DFT results

SnGe4Te5 (Cm) by PET-OMat-S (machine-learned potential) -> volume 29 Å³/atom